First-principles data

Co segregated at the Σ3 (111)[11̄0] symmetric tilt grain boundary in fcc Ir, one solute atom per 0.77 nm²; r2SCAN (remark: not checked against measurements); segregation energy to the free surface, referenced to a substitutional solute in bulk Ir, most favourable site on either fracture surface (negative favours segregation): -0.29 eV
monoclinic HfO2 in P21/c, Sc on Hf's site next to Ta on Hf's site, charge -1, spin 1/2, about C1 symmetry, nucleus: Ta with 7 O at 2.01 to 2.24 Å, part of the defect and with the most spin; PBEsol on HSE06 geometries (remark: transition-metal guests' couplings missed their lab check; the orbital term is left out, and may be large; the isotropic part lacks core polarization); dipolar hyperfine coupling constant of ¹⁸¹Ta (T in A∥ = a_iso + 2T): -61.3 MHz
indium zinc oxide (amorphous, 1 In per 2 Zn), O atom (bonded to 2 In and 1 Zn; to 2 In and 2 Zn without the defect; 1.71 Å from the defect) at interstitial H (charge -1; as a hydroxyl; nearest metals Zn at 2.5 Å, Zn at 2.7 Å, In at 2.8 Å, Zn at 2.8 Å and In at 3.1 Å); LAK on r2SCAN geometries (remark: such values missed their lab check; a learned potential made the glass; it may ionize in a larger cell; metals trap two of the electrons, and in HSE06 such forms are almost never as stable as charge +1; includes a lasting rearrangement of the glass); ¹⁷O quadrupolar coupling constant C_Q: 1.55 MHz
aluminum nitride AlN in P6₃mc, ordered alloy with O substituting for 1 of 8 N atoms, wurtzite structure, neutral Al8N7O cell of symmetry P1; r2SCAN (remark: a metastable form, as the cell has a lower one with no load; good to about 1 Å³); ΔV per O atom vs. the undoped host: 2.0 Å^3
a-In–Ga–Zn–O with cation ratio In:Ga:Zn = 2:3:1, O atom (neighbours Ga at 2.02 Å (which has 5 O), In at 2.11 Å (4 O), In at 2.14 Å (5 O); 2.54 Å from the defect) at an O vacancy (charge 0; the missing O was bonded to 2 In and 2 Ga; nearest metals Ga at 1.6 Å, In at 2.0 Å, In at 2.2 Å, Ga at 2.2 Å and Zn at 3.5 Å), 1 eV broadening, energy scale calibrated to ZnO's measured peak; r2SCAN with a full core hole (remark: such values missed their lab check; a learned potential made the glass); photon energy at which the O K-edge absorption cross section first reaches 0.25 Mb: 530.93 eV; absorption-weighted mean photon energy ⟨E⟩ at the O K edge from 528 to 548 eV: 538.27 eV; O K-edge NEXAFS peak position (1st of 3): 533.6 eV; energy of the 2nd of 3 maxima in the oxygen K-edge X-ray absorption spectrum: 539.7 eV; O K-edge XANES peak position (peak 3 of 3): 545.7 eV
initially bare hexagonal La2O3(0001), after replacing 1.7 O per nm² by 2 Br each, 1.20 nm² cell; r2SCAN+rVV10; number of cleaved back bonds in the supercell: 0
V_O near the a-ZrO₂/a-Al₂O₃ interface, 0.6 Å into the amorphous ZrO2 from interface 1, total charge +2, reaction: H in the O vacancy + H on a nearby anion → the vacancy + H2; HSE06 (remark: one path at one site in one model; the vacancy has moved by the end; the products have a lower arrangement; not checked against measurements); reverse energy barrier: 1.11 eV
the reaction CHC* → C2* + H* on Ru/Si-terminated CsCl-type RuSi(110) precovered with 14.4 Si per nm², 0.97 nm² cell; harmonic transition-state theory on rev-vdW-DF2 (remark: this method missed its lab check on clean surfaces' barriers; an adsorbed state may be short-lived; the barrier may be too high, as the path starts above the reactants' lowest state; the surface itself rearranges); log10 kf(200 °C) in s⁻¹: -6.2; log10 kf(300 °C) in s⁻¹: -2.7; log10 kf(400 °C) in s⁻¹: -0.2
one-layer AgSbP₂S₆ sheet adopting the CuInP₂S₆ structure, in a form with no polar shift, on the polar form's lattice; PBEsol (remark: not checked against measurements); relative energy with respect to the polar structure: 1.6 meV per 10-atom cell
O_As defect near the interface between Al₂O₃ and As-terminated In₀.₅Ga₀.₅As(001), 9.4 Å into the In0.5Ga0.5As from interface 2, the lower As-terminated (001) face of In0.5Ga0.5As against Al2O3, at a site bonded to 2 Ga + 2 In; HSE06 (remark: one site in one model; one charge is only metastable; this method missed its lab check; includes rebonding); offset ΔQ of the potential energy minima in the configuration coordinate diagram, +1/-1: 15.0 amu^½ Å
a-InGaZnO₄ (6.9 OH/nm²), reaction OH* + EtSH → SEt* + H2O (surface group's replacement), 1.16 nm² cell; transition-state theory on r2SCAN+rVV10 (remark: not checked against measurements; one patch of a glass that a learned potential made); decadic logarithm of the unimolecular rate constant (s⁻¹) for reaction of the adsorbed complex at 100 °C: 10.3; decadic logarithm of the unimolecular rate constant (s⁻¹) for reaction of the adsorbed complex at 200 °C: 10.7; decadic logarithm of the unimolecular rate constant (s⁻¹) for reaction of the adsorbed complex at 300 °C: 11.0; decadic logarithm of the unimolecular rate constant (s⁻¹) for reaction of the adsorbed complex at 400 °C: 11.2
(101) surface of α-cristobalite SiO₂ with 4.9 Q³ silanols/nm², band of the Si-O stretch of OH bonded to Si (mixed with the bend of OH bonded to Si; motion of the slab's own bonds; the higher in wavenumber of 2 such; one mode per cell) at the reacting site after the step O-HfCl2(OH)* + H2O → O-HfCl(OH)2* + HCl (earlier: HfCl4 binds at O-H and loses Cl as HCl, then H2O replaces the grafted group's Cl with OH, releasing HCl), 1.6 nm² cell; rev-vdW-DF2 (remark: not checked against measurements; the product may have lower forms); IR intensity per cell with the field normal to the surface: 2.1 km/mol
amorphous In-Ga oxide (In:Ga = 1:5), 12 O atoms (those within 4 Å of the defect) at an O vacancy (charge +2; the missing O was bonded to 3 Ga; nearest metals Ga at 1.8 Å, Ga at 1.9 Å, Ga at 3.3 Å, Ga at 3.5 Å and Ga at 3.6 Å); r2SCAN (remark: not checked against measurements; a learned potential made the glass; includes a lasting rearrangement of the glass; without the cell's charged background, about 0.2 eV higher per unit of positive charge); average O 1s XPS binding-energy shift (initial-state approximation, referenced to the same atoms without the defect): 0.23 eV
bare Ge(100), with buckled dimers (p(2×2)), N atom (in C8H24N4Ta; bonded to 2 C and Ta; N-C 1.45 to 1.46 Å, N-Ta 2.04 Å) of the adsorbed product of the step Ta(NMe2)5 → Ta(NMe2)4* + NMe2*, coverage 0.78 per nm²; PBEsol ΔSCF on r2SCAN+rVV10 geometries (remark: not checked against measurements; the product may have lower forms); N 1s core-level shift vs. N bonded to 2 C and Ta in gas-phase Ta(NMe2)5, averaged over 5 such atoms: 0.32 eV
trigonal niobium nitride Nb₂N in P3̄1m, Pd solute, rich limits set by the pure elements or spontaneous vacancies, ignoring other compounds; r2SCAN (remark: this method missed its lab check); Q (V_Nb mechanism, equilibrium, Nb-rich, from the most stable site): 5.81 eV; Q (V_Nb mechanism, equilibrium, N-rich, from the most stable site): 4.24 eV
gas-phase formation of Nb(SiHCl₂)Br₄ and HBr from NbBr₅ and SiH₂Cl₂ by silylation; transition-state theory with Eckart tunneling on PBE0-D3(BJ)//ωB97X-D3(BJ) (remark: not checked against measurements); base-10 logarithm of the limiting high-pressure rate constant k∞ in cm³ molecule⁻¹ s⁻¹ at 100 °C: -29.7; base-10 logarithm of the limiting high-pressure rate constant k∞ in cm³ molecule⁻¹ s⁻¹ at 200 °C: -26.6; base-10 logarithm of the limiting high-pressure rate constant k∞ in cm³ molecule⁻¹ s⁻¹ at 300 °C: -24.6; base-10 logarithm of the limiting high-pressure rate constant k∞ in cm³ molecule⁻¹ s⁻¹ at 400 °C: -23.1
surface reaction SiH₂I₂_ad → SiHI₂_ad + H_ad on Si-terminated Mo₃Si(110) in the presence of 5.9 coadsorbed I per nm², 1.35 nm² cell; r2SCAN+rVV10//rev-vdW-DF2 (remark: not checked against measurements; the layer rearranges into a higher form than its reference, and a lower one may exist); reaction energy with each species adsorbed separately: 0.71 eV
organosilicate glass (SiCOH) with one methyl group to each Si (modelled as Si22C22O33H66), reaction Si-O + H2S → Si-SH + H-O of one molecule with one Si-O bond, at one 1.63 Å bond picked as typical, with the attacked Si bonded to 3 O and 1 C, and the leaving O to 2 Si at an angle of 133° to the bond; r2SCAN on r2SCAN+rVV10 geometries (remark: the same calculation in r2SCAN+rVV10 missed its lab check on reaction energies; the glass is a bond-switching model); reaction energy relative to the gas-phase molecule and the pristine glass (negative = exothermic): 1.10 eV
cubic Y₂O₃, nearest-neighbor Hf_Y–Hᵢ pair, charge 0, on the Y site with 6 O at 2.28 Å, atom: O with 1 Hf at 2.14 Å and 3 Y at 2.28 to 2.37 Å, 2.1 Å from the defect; r2SCAN; QTAIM atomic charge of O in the ground state: -1.44 e; O Bader charge variation ΔQ with respect to the perfect lattice: 0.03 e
gaseous NbCl4(NCO), name: tetrachloro(isocyanato)niobium; binary-encounter-Bethe (BEB) theory on G0W0 levels//ωB97X-D3(BJ) (remark: not checked against measurements); 100 eV total electron ionisation (EI) cross-section: 21.6 Å²; 200 eV total electron ionisation (EI) cross-section: 17.1 Å²; 500 eV total electron ionisation (EI) cross-section: 10.1 Å²; 1000 eV total electron ionisation (EI) cross-section: 6.09 Å²
gas-phase formation of Ir(OOH)(CO)₃ and HCl from IrCl(CO)₃ and H₂O₂ by protonolysis; ωB97X-D3(BJ); Ir-O bond length in the first product (bond formed by the reaction): 1.98 Å; Mayer bond order of the first product's new iridium–oxygen bond: 0.72; Hirshfeld charge q(Ir) in the first product: 0.03 e; new H–Cl bond length in the second product: 1.28 Å; Mayer's bond order for the new hydrogen-chlorine bond in the second-listed product: 0.99
monolayer H-MoTe2 on a polar monolayer of CuBiP2S6, √3×√3 on 1×1 cells, rotated by 30°, the polar layer strained to fit, as the polar layer's dipole switches from away from H-MoTe2 to toward it; rev-vdW-DF2 (remark: not checked against measurements; sensitive to the choice of valence shells); energy difference per unit area (final minus initial): -0.93 meV Å⁻²
hydroxylated wurtzite ZnO(10-10), with 3.0 terminal OH, 3.0 bridging OH and 3.0 H2O per nm², Cl atom (in ClMoO2; bonded to Mo) of reacted MoO2Cl2 (split into ClHMoO3 (with OH from the slab, with no bond to the surface) and Cl (on Zn)), coverage 0.75 per nm²; r2SCAN on r2SCAN+rVV10 geometries (remark: other products may be lower); atoms-in-molecules (AIM) charge on Cl in the ground state: -0.51 e; Bader charge on Cl in the core-hole state, including the charge of the hole: 0.13 e; change in adsorbate Bader electron population from the ground state to the core-hole state (overestimates electron transfer): 0.22
Ni in Fm-3m, free-standing 0.49 nm thick (110) film, 4 atomic layers; RPBE on rescaled PBEsol geometries; density of states at the Fermi level: 1.98 states/(eV atom)
reaction Ru(dmpd)2* → Ru(CH3C(CH2)CHC(CH2)CH2)(dmpd)* + H* on Ru(10-15) precovered with 1.2 dmpd per nm², 1.69 nm² cell, dmpd: 2,4-dimethylpentadienyl; harmonic transition-state theory on optB88-vdW//rev-vdW-DF2 (remark: the same calculation in rev-vdW-DF2 missed its lab check on clean surfaces' barriers; may be too fast, as any rise to the separated fragments isn't counted); log10 of the reactive uptake coefficient at 300 °C, excluding site blocking by the layer: 0.0
3C-SiC in F-43m, B on C's site next to B on C's site, 3C polytype, charge +1, spin 1/2, about Cs symmetry, nucleus: B with 4 Si at 1.94 to 2.14 Å, part of the defect and with the most spin, mean of 2 alike; DD-PBE0 on HSE06 geometries (remark: probably depends on the cell's size); isotropic component of the boron-11 hyperfine interaction: 7.83 MHz; axial part b of the boron-11 hyperfine tensor (where A∥ = a + 2b): 8.62 MHz; CQ(¹¹B): 2.79 MHz; net unpaired spin inside the atomic Voronoi polyhedron: 0.109 electrons
gas-phase dissociation TiCpBr2 → TiCpBr + Br; CCSD(T)//ωB97X-D3(BJ) (remark: not checked against measurements; some of this molecule's thresholds have a large triples correction); 0 K bond dissociation energy: 3.86 eV
hexagonal GaN, nearest-neighbor B_Ga–Li_Ga pair, charge -1, spin 1/2, about C1 symmetry, nucleus: N with 1 B at 1.65 Å and 3 Ga at 2.00 to 2.01 Å, 2.51 Å from the atom with the most spin; r2SCAN on HSE06 geometries (remark: in a test radical the isotropic part was over 25% off the all-electron value); isotropic hyperfine parameter A_iso of ¹⁴N: 17.0 MHz; ¹⁴N anisotropic hyperfine constant b (A∥ = a + 2b): 4.41 MHz
the gas-phase addition Mo((CH3)3CN)2Cl2 + H2O → Mo((CH3)3CNH)((CH3)3CN)(OH)Cl2; PBE0-D3(BJ)//ωB97X-D3(BJ) (remark: not checked against measurements); enthalpy barrier at 298 K with respect to the free reactants on the singlet potential energy surface: 41.0 kJ/mol
intermediate of the gas-phase ligand exchange Ti(N(CH3)2)2Cl2 + SiH2Cl2 → Ti(N(CH3)2)Cl3 + SiH2ClN(CH3)2, singlet, with both the old and the new bonds; r2SCAN-D4//ωB97X-D3(BJ) (remark: not checked against measurements); relative enthalpy at 298 K (vs. separated reactants): 5.2 kJ/mol
zinc-blende GaP in F-43m, Cd on Ga's site next to Cd on Ga's site, charge -1, spin 1/2, about C2v symmetry, nucleus: P with 4 Ga at 2.36 to 2.37 Å, 7.72 Å from the atom with the most spin, mean of 2 alike; r2SCAN on HSE06 geometries; net unpaired spin inside the atomic Voronoi polyhedron: 0.028 electrons
a free-standing (-111) film of 6 cation layers cut from monoclinic (P21/c) Hf0.5Zr0.5O2, Hf and Zr in alternate planes, bare, doped with 1 Ce for Hf per 44 Å² cell, dopants in the second cation layer; r2SCAN+rVV10 (remark: not checked against measurements); average ECN of Ce: 6.7; average nearest-neighbor bond length of Ce: 2.246 Å; avg. Ce partial charge (Bader): 2.39 e; average change in bond vectors far from the dopants: 0.01 Å